DFT results

## hexagonal lanthanum sesquioxide, defect pair of the O vacancy and substitutional Al on the La site, most stable geometry for each charge state
HSE results
remark: it may have changed its form; not checked against measurements
change in formation energy at +2% biaxial strain in the (001) plane (charge +2, Fermi level at the valence band top): 424 meV

## amorphous InGaZnO4 (cooled at 270 K/ps), O atom (bonded to 2 Ga and 1 Zn; to 1 In, 2 Ga and 1 Zn without the defect; 2.64 Å from the defect) at interstitial H (charge -1; as a hydroxyl; nearest metals Ga at 2.5 Å, Ga at 2.6 Å, Zn at 2.6 Å, In at 2.7 Å and Ga at 2.8 Å)
r²SCAN results
remark: not checked against measurements; a learned potential made the glass; it may ionize in a larger cell; metals trap two of the electrons, and in HSE06 such forms are almost never as stable as charge +1; includes a lasting rearrangement of the glass; without the cell's charged background, about 0.2 eV higher per unit of positive charge; with the core hole its sign may differ
initial-state O 1s binding-energy shift (relative to its element's mean in the defect-free film): -0.10 eV
initial-state O 1s binding-energy shift (relative to the same atom without the defect): -0.18 eV

## NH2/NH-terminated a-Si3N4 (4.3 NH2 nm⁻², 4.3 NH nm⁻²), etch step (*N)3Si(NH2) + H2O(g) → (*N)3Si(OH) + NH3(g) (H2O replacing NH2), at the silicon atom originally bound to nitrogen at 1.72, 1.75, 1.77 and 1.77 Å, with the 1.72 Å bond being cleaved, 1.16 nm² slab model
r2SCAN+rVV10 results
remark: its edge-sharing tetrahedra may be unusually reactive; one patch of a glass that a learned potential made; one site of one small amorphous model; the surface is metastable, as it has a lower form
highest occupied level of the slab (after the step, with any gaseous product gone, relative to vacuum): -4.69 eV
lowest unoccupied level of the slab (after the step, with any gaseous product gone, relative to vacuum): -0.87 eV
change in the cell's outward dipole (after the step, with any gaseous product gone, from the surface before the step): -0.11 e Å

## isolated neutral Sb–Re diatomic system, lowest state found, E(AB) − E(A) − E(B)
scalar-relativistic PBE0 results
remark: not checked against measurements
interaction energy (0.9 Å apart): 467.6 eV
interaction energy (1 Å apart): 297.0 eV

## gas-phase reaction ScCp2(iBu) → ScCp2 + iBu
a collision-limit estimate on PBE0-D3(BJ) results
remark: not checked against measurements
log10 of an upper bound on the high-pressure rate constant in s⁻¹ (200 °C): -4.7
log10 of an upper bound on the high-pressure rate constant in s⁻¹ (300 °C): -0.2
log10 of an upper bound on the high-pressure rate constant in s⁻¹ (400 °C): 3.0

## Si(100)-(2×1), with one H on each dimer atom, after replacing 0.8 H per nm² by Br, reaction H(surface) + 1/2 Br2(g) → Br(surface) + 1/2 H2(g), 1.18 nm² cell
r2SCAN+rVV10 results
remark: this method missed its lab check on metals
mean reaction energy (from zero up to this coverage): -1.44 eV

## iridium [Fm-3m, cubic], substitutional Ge (Ir site) at the 1/2⟨110⟩ dislocation of edge character, slip vector 1/2⟨110⟩ on (111), line sense along ⟨112⟩, one defect per 9.4 Å of dislocation length
GGA-PBEsol results
remark: the same calculation in r2SCAN missed its lab check in other metals
binding energy to the dislocation (positive if they attract): 0.92 eV

## HfO2 on InGa3Zn2O8 (both amorphous), mean line of the regular Hf atoms inside the amorphous HfO2 in a stack
PBEsol on HSE06 geometries results
remark: one small model of the interface; the frozen core made Hf's shifts 21% too large in test molecules
standard deviation over atoms of the initial-state Hf 4f shift: 0.17 eV

## an extra La atom in hydrogenated amorphous silicon, with 10% H, charge +1, mean over cells
PBEsol on r2SCAN geometries results
remark: not checked against measurements; a learned potential made the glass; a saddle is unconfirmed; a lower path may be missing; may be too low, as a lower state was found
barrier to migrate 10 Å from its lowest site: 2.32 eV

## antipolar Pbca-HfO2 with 6.25% of the host cations replaced by lanthanum and 6.25% by tantalum, fully relaxed, single Hf28La2Ta2O64 SQS
r2SCAN+rVV10 results
volume per cation site: 33.49 Å³

## indium monophosphide [F-43m, cubic], In-site Si at the (111) ISF, in the q = +1 charge state
HSE06 on r2SCAN geometries (VASP) results
remark: not checked against measurements; uncertain by about 0.005 eV from the potential step across the fault
segregation energy (on the site nearest the fault plane, negative if bound, from the side of the polar fault on which the guest's energy is lower): 0.029 eV
segregation energy (on the lowest site near the fault, negative if bound, from the side of the polar fault on which the guest's energy is lower): -0.009 eV

## elementary step MoOCl* → MoCl* + O* on Si-terminated MoSi2(10-11) (hexagonal phase)
harmonic transition-state theory on rev-vdW-DF2 results
remark: this method missed its lab check on barriers
log10 of the forward rate constant in s⁻¹ (200 °C): 9.4
log10 of the forward rate constant in s⁻¹ (300 °C): 10.1
log10 of the forward rate constant in s⁻¹ (400 °C): 10.6
log10 of the backward rate constant in s⁻¹ (300 °C, per site at unit coverages): 9.5

## decomposition of adsorbed SiHOC(CF3)(CHC(CF3)(O)) to adsorbed hfac and SiH on Rh(211), hfac: hexafluoroacetylacetonate
harmonic transition-state theory on r2SCAN+rVV10//rev-vdW-DF2 results
remark: the same calculation in rev-vdW-DF2 missed its lab check on barriers; a lower path, on which other bonds change too, may exist; the saddle is mainly another motion than the bond's breaking; the slab's lower magnetic state isn't used
log10 of the forward rate constant in s⁻¹ (200 °C): 4.2
log10 of the forward rate constant in s⁻¹ (300 °C): 5.6
log10 of the forward rate constant in s⁻¹ (400 °C): 6.6
log10 of the backward rate constant in s⁻¹ (300 °C, per site at unit coverages): -0.4

## uncovered amorphous HfO2 surface, etch step CH3Cl(g) → CH3 (on 1 O) + Cl (on 1 Hf) (CH3Cl breaking its C-Cl bond), 1.19 nm² surface cell
transition-state theory on HSE06-D3(BJ)//r2SCAN+rVV10 results
remark: not checked against measurements; one patch of a glass that a learned potential made
log10 of the rate of crossing the barrier in s⁻¹ (from the gas at 1 Torr, per free site, 250 °C): -3.1
log10 of the rate of crossing the barrier in s⁻¹ (from the gas at 1 Torr, per free site, 600 °C): -1.0
log10 of the rate constant of crossing the barrier in s⁻¹ (from the adsorbed state, 25 °C): -12.7
log10 of the rate constant of crossing the barrier in s⁻¹ (from the adsorbed state, 250 °C): -1.9
log10 of the rate constant of crossing the barrier in s⁻¹ (from the adsorbed state, 600 °C): 3.8

## BO⁺ formation from gas-phase B(O)H (e⁻ + B(O)H → BO⁺ + H + 2e⁻)
CCSD(T)//ωB97X-D3(BJ) results
remark: not checked against measurements
thermochemical threshold energy at 0 K: 17.76 eV

## (11-24)[1-100] symmetrical tilt boundary in hexagonal close-packed rhenium
PBEsol + Landauer transport results
remark: the same calculation in r2SCAN missed its lab check
specific resistance: 1.08 fΩ m²
mean electron reflection probability: 59.7 %
Landauer conductance per area: 0.5540 ×10¹⁵ S/m²

## atomic H adsorbed on Ru(0001) precovered with 1.3 PhEt per nm², 1.59 nm² cell, PhEt: ethylbenzene
r2SCAN+rVV10//rev-vdW-DF2 results
remark: the same calculation in rev-vdW-DF2 missed its lab check on clean surfaces; the clean surface's cell may differ in width
change in adsorption energy from the clean surface (positive if weaker): 0.03 eV

## wurtzite-structure AlN with 25% of its cation sites occupied by Nd, no applied stress, one quasirandom Al36Nd12N48 supercell, single-domain homogeneous reversal by way of the h-BN-type structure
DFT-LDA results
remark: not checked against measurements
switching barrier: 266.7 meV per formula unit
energy of the reversed state relative to the start, with the dopants left in place: 15.3 meV per formula unit
spontaneous polarization (half the charge switched along c): 115.7 μC/cm²

## clean bixbyite Y2O3(111) surface, etch step Cl2(g) → Cl (on 1 O) + Cl (on 3 Y) (Cl2 breaking its Cl-Cl bond), 1.94 nm² surface cell
HSE06-D3(BJ)//r2SCAN+rVV10 results
remark: not checked against measurements
reaction energy (from the separated reactants to the product): -2.42 eV

## TiCl4 adsorbed on Al-terminated Al3Ti(110)
detailed balance with unit sticking on optB88-vdW//rev-vdW-DF2 results
remark: the same calculation in rev-vdW-DF2 missed its lab check on binding energies
log10 of the desorption rate constant in s⁻¹ (200 °C): -7.2
log10 of the desorption rate constant in s⁻¹ (300 °C): -3.0
log10 of the desorption rate constant in s⁻¹ (400 °C): 0.0

## amorphous SiOₓ with x = 1.75 (modelled as Si40O70), reaction Si-O + HF → Si-F + H-O of one molecule with one Si-O bond, at one 1.65 Å bond picked for a low transition state, with the attacked Si bonded to 3 O and 1 Si, and the leaving O to 2 Si at an angle of 135° to the bond, in the product
r2SCAN+rVV10 results
remark: the glass is a bond-switching model
distance from the attacked Si to the leaving O: 3.19 Å
distance from the attacked Si to the molecule's F: 1.62 Å
distance from the molecule's F to the transferred H: 1.71 Å
distance from the leaving O to the transferred H: 0.97 Å

## (2,4-dimethylpentadienyl)(ethylcyclopentadienyl)ruthenium adsorbed on bare Cu(111), molecularly adsorbed at 0.67 per nm²
vdW-DF2 results
remark: the same calculation in r2SCAN+rVV10 missed its lab check
adsorption energy (negative if bound): -0.69 eV

## the gas-phase dissociation InH2I → InHI + H
PBE0-D3(BJ)//ωB97X-D3(BJ) results
remark: not checked against measurements
bond dissociation energy at 0 K: 2.74 eV

## rhodium aluminide [Pm-3m, cubic], one N atom captured by the Rh monovacancy, N adjacent to 4 Al and 1 Rh, including the cost of creating the vacancy, NH3 as N source with H2 as by-product, elemental reservoir for the removed Rh
r²SCAN results
remark: not checked against measurements
solution energy (without zero-point energy): 3.52 eV
solution energy (with zero-point energy): 3.10 eV